| compound | symmetry | case | method | remark | result |
|---|---|---|---|---|---|
| monoclinic LiAg3Ru2O6 | C2/m | (010)-oriented surface, slab thickness = 13.3 Å | DFT-PBEsol | doubtful: the cell isn't fully relaxed | magnetic moment per atom 0.1 μB/atom |
| cubic LaYRuCu | F-43m | - | WC | - | density of states within about 0.2 eV of the Fermi energy 0.682 states/eV per atom; mean magnitude of the group velocity on the Fermi surface 4.545 10⁵ m/s |